## TlAlPAs (Pmm2)
PBEsol results
volume: 24.9 Å³ per atom

## Ga<sub>2</sub>Te<sub>3</sub> (P6<sub>1</sub>)
HSE06 results
energy of formation: -0.41 eV per atom
lab value: Ga2Te3 (α, F-43m): formation enthalpy = -239 kJ/mol